{"compound": "AuGaO2", "space_group": "P63/mmc", "method": "DFT-HSE06", "computed minimum direct energy gap [eV]": 2.64}
{"compound": "KAgF2", "space_group": "R-3m", "method": "DFT-HSE06", "computed minimum direct energy gap [eV]": 3.83}
{"compound": "Li2WO4", "space_group": "Fd-3m, cubic", "method": "DFT-PBE", "computed minimum direct energy gap [eV]": 4.74}
{"compound": "Tl2AlTeI3", "space_group": "P-1, triclinic", "method": "DFT-HSE06", "computed minimum direct energy gap [eV]": 2.33}